Simulation summary

Q: What does GGA-PBEsol give for the (100) surface of tetragonal Rh₂PtIn intermetallic [I4/mmm] (8.0 Å thick film)?
A: The DOS near EF (about ±0.2 eV) is 1.267 states/eV per atom.